Computed values

MgV2O4 (magnesium vanadium oxide) (I41/a) (double counting: following, bands: r2scan, kelvin: 600, wavelength: 633) was studied in r2SCAN+DMFT at 600 K with a U on the anions, paramagnetic, at long wavelengths, where its long-wave refractive index by DMFT equals 1.92. PbMnO3 (lead manganese oxide) (P63mc) (double counting: following, bands: pbesol, kelvin: 600, wavelength: 633) was studied in PBEsol+DMFT at 600 K with no U on the anions, paramagnetic, at long wavelengths, where its long-wave refractive index by DMFT equals 3.04. Within r2SCAN+DMFT at 600 K with no U on the anions, paramagnetic, at long wavelengths, MgCr2O(PO4)2 (Pnma) is found to have a long-wave refractive index by DMFT of 1.84. Within r2SCAN+DMFT at 600 K with no U on the anions, paramagnetic, at long wavelengths, Ge2V2O7 (C2/c) is found to have a long-wave refractive index by DMFT of 2.04. Nb6V3O11 (niobium vanadium oxide) (Cm) was studied in r2SCAN+DMFT at 600 K with no U on the anions, paramagnetic, at long wavelengths, where its long-wave refractive index by DMFT equals 3.33. Within r2SCAN+DMFT at 600 K with no U on the anions, paramagnetic, at long wavelengths, PbVO3 (I4/m) (double counting: following, bands: r2scan, kelvin: 600, wavelength: 633) is found to have a long-wave refractive index by DMFT of 2.76. AlVWO6 (aluminum vanadium tungsten oxide) (Pbcn) was studied in r2SCAN+DMFT at 600 K with no U on the anions, paramagnetic, at long wavelengths, where its long-wave refractive index by DMFT equals 2.53. Within PBEsol+DMFT at 600 K with no U on the anions, paramagnetic, at long wavelengths, MgFe2PdO6 (Pna21) is found to have a long-wave refractive index by DMFT of 2.70. BiNi2ScO6 (bismuth nickel scandium oxide) (R3) (double counting: following, bands: r2scan, kelvin: 600, wavelength: 633) was studied in r2SCAN+DMFT at 600 K with no U on the anions, paramagnetic, at long wavelengths, where its long-wave refractive index by DMFT equals 2.50. NiCrO4 (Cmcm) (double counting: following, bands: r2scan, kelvin: 600, wavelength: 633) was studied in r2SCAN+DMFT at 600 K with no U on the anions, paramagnetic, at long wavelengths, where its long-wave refractive index by DMFT equals 2.40. hexagonal DyMnO3 (P63cm) was studied in PBEsol+DMFT at 600 K with no U on the anions, paramagnetic, at long wavelengths, where its long-wave refractive index by DMFT equals 2.37. Nb2VO4 (niobium vanadium oxide) (Pbcn) was studied in r2SCAN+DMFT at 600 K with no U on the anions, paramagnetic, at long wavelengths, where its long-wave refractive index by DMFT equals 3.03.